First-principles data

[AM05] Ag7 Pd2 (P-31m) (remark: doubtful): near-Fermi-level density of states (DOS, window half-width ≈ 0.4 eV) = 0.362 states/eV per atom
[DFT (r2SCAN)] Ni2Cu7 (P-62m): near-Fermi-level density of states (DOS, window half-width ≈ 0.4 eV) = 0.637 states/eV per atom
[WC] Ga1 Mg2 (P63/mmc), Li atom occupying a Mg lattice site, 1-in-36 replacement: near-Fermi-level density of states (DOS, window half-width ≈ 0.4 eV) = 0.407 states/eV per atom
[DFT (r2SCAN)] Pb3 Zr5 (P63/mcm), Sc atom occupying a Zr lattice site (8-fold site), 1-in-20 replacement: near-Fermi-level density of states (DOS, window half-width ≈ 0.4 eV) = 0.656 states/eV per atom
[hybrid DFT (HSE06)] Ag2 Ba1 Ga1 Ge1 (P4/nmm): near-Fermi-level density of states (DOS, window half-width ≈ 0.4 eV) = 0.454 states/eV per atom
[DFT-PBEsol] Ca1 Ir4 Si4 Zr1 (P4/mmm), Ge atom occupying a Si lattice site (site 2 of 2), 1-in-16 replacement: near-Fermi-level density of states (DOS, window half-width ≈ 0.4 eV) = 0.308 states/eV per atom
[DFT (LDA)] C1 Y2 (Fd-3m): near-Fermi-level density of states (DOS, window half-width ≈ 0.4 eV) = 0.953 states/eV per atom
[HSE12s] Cr1 Mn2 Si1 (Fm-3m), Ti atom occupying a Mn lattice site, 1-in-16 replacement: near-Fermi-level density of states (DOS, window half-width ≈ 0.4 eV) = 0.276 states/eV per atom
[HISS] Ca3Ir2B (C2/c), neutral Ca-on-Ir antisite, 24-atom cell: near-Fermi-level density of states (DOS, window half-width ≈ 0.4 eV) = 0.386 states/eV per atom
[hybrid DFT (HSE06)] Al8 Cu4 Zr1 (Immm), neutral vacant Al site (12-fold site), 26-atom supercell: near-Fermi-level density of states (DOS, window half-width ≈ 0.4 eV) = 0.228 states/eV per atom
[r²SCAN+D3(BJ)] AlB2-type ScB2 (P6/mmm), Ga substituting for Sc, 25% Ga: near-Fermi-level density of states (DOS, window half-width ≈ 0.4 eV) = 0.287 states/eV per atom
[DFT-PBEsol] Al4 Ca2 Cu1 Ga3 (P-4m2), neutral vacant Ca site, 30-atom supercell: near-Fermi-level density of states (DOS, window half-width ≈ 0.4 eV) = 0.308 states/eV per atom
[MS-PBEl] Mo1 Re1 Sn2 W2 (Cmcm): near-Fermi-level density of states (DOS, window half-width ≈ 0.4 eV) = 0.428 states/eV per atom
[HSEsol] Ag2 Au9 Pd1 (P4/mmm), neutral Pd on the Ag site, 24-atom supercell: near-Fermi-level density of states (DOS, window half-width ≈ 0.4 eV) = 0.250 states/eV per atom
[DFT (r2SCAN)] FeCo2Ga (Fm-3m), Zn substituting for Co, 25% Zn: near-Fermi-level density of states (DOS, window half-width ≈ 0.4 eV) = 0.379 states/eV per atom, electron spin polarization in an energy window around EF = -17.62 %, net μ_spin per cell = 9.826 μB, largest local spin magnetic moment μ_spin = 2.920 μB
[DFT-PBEsol] Mn5Co3 (Cmmm), neutral Co vacancy (next to 2 Co and 10 Mn), 32-atom cell (remark: doubtful): near-Fermi-level density of states (DOS, window half-width ≈ 0.4 eV) = 1.312 states/eV per atom, electron spin polarization in an energy window around EF = 19.99 %, net μ_spin per cell = 8.744 μB, largest local spin magnetic moment μ_spin = 1.647 μB